| crystal | space group | system | functional | lowest zone-centre optic mode frequency (negative when imaginary) [1/cm] |
|---|---|---|---|---|
| Zn2PCl | P-6m2 | - | LDA | -66.65 |
| VS2 | - | isolated sheet | PET-OMAD-S (machine-learned potential) | 224.5 |
| 1T-SnSe2 | P-3m1 | - | r2SCAN+rVV10 | 123.3 |
| MoW2 | P-3m1 | +0.75% biaxial strain in the (0001) plane | PBEsol | 155.4 |